Calculated properties

Within r2SCAN+rVV10, ZnHgGeSe4 [No. 82] is found to have an electron DOS mass of 0.14 m_e, a smallest principal value of the conduction-band effective mass tensor of 0.14 m_e, a largest principal value of the conduction-band effective mass tensor of 0.16 m_e, an energy separation to the next conduction band at the CBM of 1.36 eV, a hole DOS mass of 2.01 m_e and a hole effective mass in the lightest direction of 0.56 m_e. Within DFT-r2SCAN, LiSbSi2O6 [No. 60] is found to have a volume of 13 Å³/atom.